Calculated properties

Q: What does DFT (PBEsol) give for the band of the skeletal bend at N bonded to two C and Hf (mixed with the skeletal bend at Hf bonded to five N; 3 modes per cell) at the reacting site after the step N-H* + Hf(NEtMe)4 → N-Hf(NEtMe)3* + HNEtMe on Si(100)-(2×1), with one NH2 and one H on each dimer, and every NH2 on the same side of the row (1.2 nm² cell) (remark: not checked against measurements; the product may have lower forms)?
A: The per-cell infrared absorption intensity for light polarized normal to the surface is 14 km/mol.

Task: estimate the r2SCAN+rVV10 result for the band of the symmetric Hf-N stretch of N bonded to two C and Hf (mixed with the rock of CH3 bonded to N; symmetric N-C stretch of CH3 bonded to N; one mode per cell) at the reacting site after the step Si-H* + Hf(NMe2)4 → Si-Hf(NMe2)3* + HNMe2 on H:Si0.5Ge0.5(100)-2×1 with both atoms of every dimer singly H-terminated (simulation cell of 1.2 nm²) (remark: one random arrangement of the alloy; the product may have lower forms).
Answer: mean bond length ⟨r⟩ of the stretching bonds 2.010 Å, Cartesian force constant of the bonded pair projected onto the bond axis 20.0 eV/Å² and weight of the assigned motion in the band 47 %

Q: What does LAK with a full core hole on r2SCAN geometries give for an O atom (of a hydroxyl; neighbours Ga at 1.86 Å (which has 4 O), Ga at 1.93 Å (4 O); H at 0.997 Å; 1.0 Å from the defect) at interstitial H (charge +1; as a hydroxyl; nearest metals Ga at 2.4 Å, Ga at 2.5 Å, Zn at 2.9 Å, Zn at 3.1 Å and Ga at 3.2 Å) in low-density a-InGaZnO4 (ρ = 5.24 g/cm³) (remark: such values missed their lab check; a learned potential made the glass)?
A: The chemical shift of the O K absorption edge onset vs. the same atom with the defect absent is 1.65 eV and the O K-edge absorption centroid shift relative to the same atom without the defect is 1.17 eV.

Q: What does ωB97M-V//ωB97X-D3(BJ) give for gaseous RhCp(vtms)(CO) (name: carbonyl(cyclopentadienyl)(vinyltrimethylsilane)rhodium)?
A: The C 2p weight in the hole orbital created by vertical ionization is 66 %, the Rh 4d weight in the hole orbital created by vertical ionization is 25 %, the O 2p weight in the hole orbital created by vertical ionization is 5 % and the RMS radius of the orbital vacated by vertical ionization is 2.2 Å.

Q: What does RPBE//rev-vdW-DF2 give for the elementary reaction SiH3N(CH3)2* → SiH2N(CH3)2* + H* on the Si-terminated (111) surface of C54-phase TiSi2 at a preadsorbed I coverage of 5.9 nm⁻² (A = 1.36 nm²) (remark: the layer has a lower arrangement that the search missed; the saddle has no imaginary mode on a rigid slab; the surface itself rearranges; any barrier to entering the layer is left out)?
A: The transition-state energy relative to the gas-phase reactant is 2.30 eV.

Task: estimate the LDA on r2SCAN+rVV10 geometries result for a ferroelectric Pca2_1 Hf0.5Zr0.5O2(001) film sandwiched between Ti-terminated TiN(111) electrodes under short-circuit conditions (8 cation planes thick, ordered alloy, rock-salt TiN strained to fit the film, single domain, polarization counted from cubic fluorite, with Ga in place of all the outermost cations and 1/2 O removed for each outermost cation at its top interface, polarized toward the top interface) (remark: not checked against measurements; an interface reacted; the reference film became distorted at an interface).
Answer: top-interface CBO shift from the stoichiometric-interface value 1.07 eV

Task: estimate the r2SCAN+rVV10 result for a free-standing (101) film of 6 cation layers cut from tetragonal (P42/nmc) Hf0.5Zr0.5O2 (indexed on a 3.6 × 3.6 × 5.2 Å cell, Hf and Zr in alternate planes, with 2 H2O taken up on each face, doped with 2 La for Hf and 1 O vacancy per 45 Å² cell, dopants in the outermost cation layer at the face with the higher vacuum level before doping) (remark: not checked against measurements; includes a lasting rearrangement of the host; sensitive to the arrangement of H).
Answer: doping-induced change in the vacuum-level step (face with the higher undoped vacuum level minus face with the lower) -0.92 eV

Q: What does DFT (r2SCAN) give for a Re_Hf center in monoclinic hafnium dioxide (defect charge of +3) (remark: such values missed their lab check)?
A: The initial-state O 1s core-level binding energy shift relative to the pristine crystal for an atom 1.8 Å from the defect center is 2.74 eV, the initial-state ΔEB(O 1s), defective minus perfect crystal, for a single atom 1.9 Å from the defect centre (lower signed value of 2 site types there) is 2.09 eV, the O 1s BE shift vs. defect-free bulk in the initial-state approximation (single atom 1.9 Å from the defect centre, higher-valued of 2 environments at this distance) is 2.37 eV, the initial-state ΔEB(O 1s), defective minus perfect crystal, for a single atom 2.0 Å from the defect centre (lower signed value of 2 site types there) is 1.64 eV, the O 1s BE shift vs. defect-free bulk in the initial-state approximation (single atom 2.0 Å from the defect centre, higher-valued of 2 environments at this distance) is 1.89 eV and the initial-state ΔEB(O 1s), defective minus perfect crystal, for a single atom 2.2 Å from the defect centre (lower signed value of 2 site types there) is 0.95 eV.

Q: What does hybrid DFT (HSE06) give for Al on Si's site next to Cl on C's site in 4H-SiC in P63mc (4H polytype, charge -1, spin 1/2, on the hexagonal site of C and the quasi-cubic site of Si, about C1 symmetry, nucleus: Si with 4 C at 1.88 to 1.90 Å and 1 Si at 2.63 Å, 2.63 Å from the atom with the most spin)?
A: The site spin magnetisation (Voronoi-cell integration) is 0.058 electrons, the net s-electron spin within the atom's projector augmented-wave sphere is 0.002 electrons, the p-orbital spin population in the atom's PAW sphere is 0.002 electrons and the d-projected spin magnetization within the atom's PAW sphere is 0.015 electrons.

Q: What does rev-vdW-DF2 give for Al-terminated NiAl(100) with adsorbed AlH(acac) (acac: acetylacetonate)?
A: The aluminum–hydrogen bond length in the adsorbate is 1.59 Å.

Task: estimate the binary-encounter-Bethe (BEB) theory on G0W0 levels//ωB97X-D3(BJ) result for gaseous ReOBr (name: bromooxorhenium) (remark: not checked against measurements).
Answer: total electron ionization (EI) cross-section maximum 11.3 Å² and electron energy E_max at peak ionization cross section 70 eV

Task: estimate the DFT (r2SCAN) result for interstitial O paired with Ru substituting for Mo in molybdenum (Mo) in Im-3m (108-site supercell, pair separation 4.84 Å, 1 common host neighbor, O coordinated by 6 Mo).
Answer: relaxation volume change ΔV_rel on pairing -0.4 Å3, maximum displacement d_max of the host atoms 0.43 Å, partial charge on ruthenium from Bader analysis -0.80 e, minimum Ru-Mo distance 2.68 Å, displacement of Ru from the ideal lattice site 0.16 Å and partial charge on oxygen from Bader analysis -1.28 e

Task: estimate the r2SCAN+rVV10 result for the reaction N-H* + WF6 → N-WF5* + HF (first ligand exchange) on α-cristobalite SiO2(101) with 4.9 NH2 per nm² (1.63 nm² cell) (remark: the surface is metastable, as it has a lower form).
Answer: vacuum-aligned highest occupied eigenvalue of the initial slab -5.93 eV, slab LUMO energy relative to vacuum before the reaction step -0.50 eV, position of the slab's highest filled level on the vacuum scale following the reaction and release of any volatile product -6.38 eV and E_LUMO of the reacted slab vs. vacuum (any gas-phase product removed) -4.47 eV

Q: What does DFT (LDA) give for an α-In2Se3-type monolayer of AlInTe3 (Te-Al-Te-In-Te from the bottom) (the polar form is the one with its fourfold metal below, in the reversed form with its fourfold metal above, on the polar form's lattice) (remark: not checked against measurements; the gap closes away from the polar form, so it's sensitive to the k-mesh)?
A: The energy relative to the polar phase is -65.70 meV per 5-atom cell.

Q: What does PBEsol with a finer k-mesh on r2SCAN+rVV10 geometries give for a short-circuited Rh(111)/wurtzite Al0.86B0.14N(0001)/Rh(111) capacitor (8-cation-layer monodomain film, zigzag-chain ordering of the minority cation, abrupt interfaces, face-centered cubic rhodium strained to match) (remark: the same calculation in HSE06 missed its lab check)?
A: The electron injection barrier at the electrode from which the polarization points away is 3.19 eV, the electron Schottky barrier height with polarization pointing toward the interface is 2.39 eV, the hole Schottky barrier height with polarization pointing away from the interface is 1.18 eV and the Schottky barrier for holes ΦBp (P toward the contact) is 1.98 eV.

Task: estimate the r2SCAN+rVV10//rev-vdW-DF2 result for the splitting of surface-bound CH3CH(CH3)OH into surface-bound CH3CH(CH2)OH and H on the iridium (111) surface already carrying 1.9 ethylcyclopentadienyl ligands per square nanometer (A = 1.61 nm²) (remark: the same calculation in rev-vdW-DF2 missed its lab check on clean surfaces' barriers; any barrier to entering the layer is left out).
Answer: transition-state energy relative to the gas-phase reactant -0.08 eV

Task: estimate the RPBE//rev-vdW-DF2 result for CH3CH2OH(ad) → CH3CHOH(ad) + H(ad) on Cp/Ru(0001) (Cp precoverage 1.9 × 10¹⁴ cm⁻²) (A = 1.59 nm²) (remark: any barrier to entering the layer is left out).
Answer: transition-state energy relative to the gas-phase reactant 1.22 eV

Q: What does r2SCAN+rVV10 give for a tetragonal P4mm PbZr0.5Ti0.5O3(001) slab between two Co-terminated CoAl(001) contacts held at the same potential (16 cation planes thick, ending in (Zr,Ti)O2 below and PbO above, ordered alloy, CsCl-type CoAl strained to fit the film, abrupt single-domain model, polarized toward the top interface, planes counted from the interface that the polarization points away from) (remark: not checked against measurements)?
A: The electronic density of states D(EF) in cation layer 1 is 0.063 per eV per cation, the electronic density of states D(EF) in cation layer 2 is 0.0080 per eV per cation, the electronic density of states D(EF) in cation layer 3 is 0.0027 per eV per cation, the electronic density of states D(EF) in cation layer 4 is 0.00019 per eV per cation, the electronic density of states D(EF) in cation layer 5 is 7.1e-05 per eV per cation and the electronic density of states D(EF) in cation layer 6 is 5.6e-06 per eV per cation.

Task: estimate the HISS result for a vacancy of Zr in ZrSiO4 in I41/amd (net spin 0 μB at charge 0 and 1 μB at charge -1, in a metastable form at charge -1) (remark: a lower electronic state was found; one charge is never the lowest (negative U); such values missed their lab check).
Answer: vertical photoluminescence energy for electron capture at charge 0 0.58 eV and vertical photoionisation energy for hole release from charge state 0 6.84 eV

Task: estimate the DFT (r2SCAN) result for As on N's site next to B on Ga's site in wurtzite GaN in P63mc (charge +4, C1 symmetry, local vibrational mode: the highest of 5 found about its light atoms, an asymmetric N-B-N stretch) (remark: further local modes may be missing).
Answer: harmonic vibrational frequency 1156 cm⁻¹, harmonic wavenumber ν̃ after ¹¹B → ¹⁰B isotope substitution of the defect boron atom 1193 cm⁻¹ and harmonic frequency ω with nitrogen-15 substituted for one nitrogen-14 atom at a distance of 1.44 Å from the defect's boron 1146 cm⁻¹

Task: estimate the r2SCAN+rVV10//rev-vdW-DF2 result for CH3NCH adsorbed on Al/Cu-terminated θ-CuAl2(101) (remark: the same calculation in rev-vdW-DF2 missed its lab check).
Answer: formation energy relative to CH4(g), NH3(g) and H2(g) 2.27 eV

Task: estimate the r2SCAN+rVV10//rev-vdW-DF2 result for the net deposition reaction 2 RuH2(PF3)4(gas) + 3 SiCl4(gas) + 4 H2(gas) = Ru2Si3(solid) + 8 PF3(gas) + 12 HCl(gas) (remark: this method missed its lab check, putting depositions too far uphill).
Answer: ΔE_rxn (electronic) 12.67 eV, Gibbs reaction energy at 200 °C, all gases at 1 bar each 3.92 eV, Gibbs reaction energy at 300 °C, all gases at 1 bar each 2.22 eV and Gibbs reaction energy at 400 °C, all gases at 1 bar each 0.54 eV

Q: What does r2SCAN with a full core hole give for an O atom (neighbours In at 2.00 Å (which has 5 O), In at 2.09 Å (5 O), In at 2.12 Å (6 O)) in amorphous oxide with a metal composition of In:Ga:Zn = 10:1:1 (defect-free, melt-quenched sample 7, broadened by 1 eV, energy scale aligned to the experimental peak of ZnO) (remark: such values missed their lab check; a learned potential made the glass)?
A: The O K-edge absorption onset at a cross section of 0.25 Mb is 531.29 eV, the absorption-weighted mean photon energy ⟨E⟩ at the O K edge from 528 to 548 eV is 538.56 eV, the oxygen K-edge absorption peak energy (1st of 4 peaks) is 533.0 eV, the O K-edge NEXAFS peak energy (2nd peak out of 4) is 536.6 eV, the O K-edge XAS peak energy E_peak (3rd of 4) is 542.2 eV and the O K-edge XAS peak position (4th of 4 peaks) is 544.3 eV.

Q: What does r2SCAN+rVV10 give for (Mg, Si) co-doped layered hexagonal AlN with 16.7% Mg and 16.7% Si on the cation sites, layers held flat (epitaxial constraint: wurtzite-phase (0001), biaxial strain -2%, single quasirandom configuration, Al32Mg8Si8N48)?
A: The Q_Bader(Al), mean is 2.52 e, the Q_Bader(Mg), mean is 1.70 e, the Q_Bader(Si), mean is 3.18 e and the Q_Bader(N), mean is -2.49 e.